Computed values

Calculations on a neutral Ti-on-Sb antisite in ZrTiAl2Sb2 in F222 (36-atom cell) with DFT (r2SCAN) yield a density of states within about 0.4 eV of the Fermi level of 0.516 states/eV per atom.
Calculations on a neutral Zr-on-Nb antisite in ZrNbN2 in P-6m2 (36-atom cell) with DFT (PBE) yield a mean outward shift of the defect site's first shell of neighbours of 0.044 Å and a largest shift of a host atom of 0.046 Å.
With MACE-MPA-0 (machine-learned potential), we obtain for Ba6 Bi1 Na2 O12 Sb1 in #148 a bulk modulus of 72 GPa.
With PET-OMAD-S+D3(BJ) (machine-learned potential), we obtain for ordered SrSe0.25S0.75 in #221 a shear modulus (Hill average) of 33.26 GPa, a Young's modulus (Hill average) of 83.15 GPa, a highest zone-centre vibration of the computed cell of 215.6 cm⁻¹, an energy of mixing from SrSe and SrS in the Fm-3m structure of 10.71 meV/atom, a Poisson's ratio (Hill average) of 0.250 and a longitudinal speed of sound in a polycrystal of 4.911 km/s.
With DFT (LDA), we obtain for zinc-blende germanium carbide a volume of 12 Å³/atom.
Calculations on tetragonal tin monophosphide (110) (5.4-Å-thick slab) with DFT (PBEsol) (remark: doubtful) yield a density of states within about 0.2 eV of the Fermi level of 0.408 states/eV per atom.
Calculations on the (11-20) surface of ZnGeN2 (zinc germanium nitride) in #160 (6.4-Å-thick slab) with DFT (LDA) (remark: doubtful: it includes the strain energy of another functional's geometry) yield a surface energy of 1.6 J/m2.
Calculations on the point defect Bi_Sn (site 1 of 3) in ordered Si0.5Sn0.5 in #156 (1 of 12 replaced) with DFT (LDA) (remark: doubtful: it includes the strain energy of another functional's geometry) yield a substitution energy of 1.0 eV.
Calculations on orthorhombic Ni3Sn2 (001) (16.4-Å-thick slab) with DFT (PBE) yield a surface energy of 1.1 J/m2.
With DFT (PBE), we obtain for the point defect B_i^{0} in C2 Sc1 Ta1 in #166 (cell size N_atoms = 28) a density of states within about 0.4 eV of the Fermi level of 0.197 states/eV per atom.
Calculations on rutile tin dioxide (100) (4.8-Å-thick slab) with DFT (LDA) yield a calculated smallest direct gap of 1.866 eV. When SnO2 (P42/mnm) is measured, the band gap is 3.5 eV (n-type electrode).
With vdW-DF-C09, we obtain for the point defect Al_Ni in nickel orthosilicate spinel (1 of 8 replaced) a net spin moment of the cell of 13 μB and a largest spin moment on one atom of 1.520 μB.
With optB86b-vdW, we obtain for Sc3Ga2B4Al3N12 in P3 (remark: doubtful: it includes the strain energy of another functional's geometry) an energy of formation of -1.0 eV/atom.
With DFT (LDA), we obtain for the point defect Ge_Sn (next to 3 S and 3 Se) in ordered SnS1.5Se0.5 in #156 (1 of 8 replaced) (remark: doubtful: it includes the strain energy of another functional's geometry) a substitution energy of 0.6 eV.
Calculations on ordered Sn0.5Ge0.5S in #26 with DFT (LDA) yield an energy of formation of -0.5 eV/atom.
Calculations on the point defect Sr_Sc (site 2 of 3) in ordered Sc0.5Al0.5N in #8 (16.7% Sr doping) with DFT (PBEsol) yield a net spin moment of the cell of 1 μB and a largest spin moment on one atom of 0.277 μB.